We ran PBE+D3(BJ) on a sheet of SnGeSe3S (remark: doubtful: it includes the strain energy of another functional's geometry) and found that its mixing enthalpy ΔH<sub>mix</sub> with respect to SnGeSe<sub>4</sub> and SnGeS<sub>4</sub> in the same 2D structure is -0.154 meV/atom.